Calculated properties

Q: What does DFT-r2SCAN give for Si-site C complexed with F in the vicinity of the interface between SiO2 and basal-plane 4H-SiC (5.8 Å into the 4H-SiC from interface 1, the Si face, (0001), of 4H-SiC against SiO2) (remark: one site in one model; not checked against measurements)?
A: The ΔEb (positive if bound) with respect to F_i 7.3 Å deep in the 4H-SiC, EF at midgap(4H-SiC) is -0.15 eV and the F binding energy, interstitial reference 7.3 Å into the 4H-SiC (positive = bound), n-type limit with EF at the 4H-SiC CBM is -0.29 eV.